Calculated properties

scandium yttrium gallium nitride (Sc3Y2Ga2N7) in R3m, No. 160 (+1.2% biaxial strain in the (0001) plane) was studied in DFT-PBEsol, where its mean electron mass equals 0.35 electron masses.

SnPtSe4 in Imma was studied in DFT-PBEsol (remark: doubtful: the gap is so narrow that the bands may be inverted), where its hole mass (harmonic mean over directions) equals 0.481 m_e.